Simulation summary

## C2N2O6S2 (space group C2/c), at 4.5 GPa
r2SCAN+D3(BJ)-ATM results
electron effective mass m*: 2.88 m_0

## ordered MgP0.5As1.5 (space group Cmc2_1)
DFT-HSE06 results
electron effective mass m*: 0.44 m_0